Calculated properties

With r²SCAN, we obtain for Ga3AlPBi3 [No. 25] a formation energy of -0.09 eV per atom.